DFT results

| crystal | space group | case | method | remark | result | experiment |
|---|---|---|---|---|---|---|
| AgBaH | Cmcm, No. 63 | compare: mixture | LDA against the same mixture | - | LDA decomposition energy (compound minus competing-phase mixture) 91 meV atom⁻¹ | - |
| Pb2HfO4 | Fmm2 | - | LDA | - | total magnetic moment per atom 0.0 μB/atom | - |
| PtSi2As2 | Pmmn, No. 59 | - | HSE06 with spin-orbit coupling | - | theoretical VBM–CBM gap 1.1 eV | - |
| orthorhombic perovskite InPrO3 | - | - | r²SCAN | without LO-TO splitting | ω_max(Γ) 614 1/cm | - |
| AgYTe2 | P-3m1, No. 164 | - | r2SCAN+rVV10 | - | formation energy from the elements -1.1 eV/atom | - |
| ZrCl4 | Fdd2, No. 43 | - | r2SCAN+rVV10 | - | formation energy from the elements -2.1 eV/atom | ZrCl4 (P2/c): formation enthalpy = -980.5 kJ/mol (single crystal, 298 K) |
| LiSrP | P-6m2 | - | r²SCAN | - | formation energy from the elements -1.1 eV/atom | - |
| β-AgIO3 | - | - | r2SCAN+D4 | without LO-TO splitting | ω_max(Γ) 771 1/cm | - |